Computed values

crystal	case	theory	remark	apparent activation energy relative to the gas-phase reactant [eV]
N₂H₄* dissociation to 2 NH₂* on Mo(321) pre-covered with 6.3 Br atoms/nm²	in-plane cell area 1.11 nm²	rev-vdW-DF2	this method missed its lab check on clean surfaces' barriers; any barrier to entering the layer is left out	-1.00
CH₃CH₂OH* → CH₃CHOH* + H* on EtCp-precovered Ir(111) (1.9 EtCp/nm²)	in-plane cell area 1.61 nm²	optB88-vdW//rev-vdW-DF2	the same calculation in rev-vdW-DF2 missed its lab check on clean surfaces' barriers; any barrier to entering the layer is left out	-0.01
the reaction Ru(Me-amd)2(CO)2* → Ru(CH3NC(CH3)NCH2)(Me-amd)(CO)2* + H* on Ru(0001) precovered with 12.6 Si per nm²	1.59 nm² cell, Me-amd: N,N'-dimethylacetamidinate	r2SCAN+rVV10//rev-vdW-DF2	the same calculation in rev-vdW-DF2 missed its lab check on clean surfaces' barriers; the layer has a lower arrangement that the search missed; the surface itself rearranges; the search may have missed a lower arrangement of the layer	-0.54
reaction Rh(acac)(cod)* → Rh(acac)* + cod* on Rh(111) precovered with 4.5 C2H5 per nm²	1.57 nm² cell, acac: acetylacetonate, cod: 1,5-cyclooctadiene	RPBE//rev-vdW-DF2	-	4.74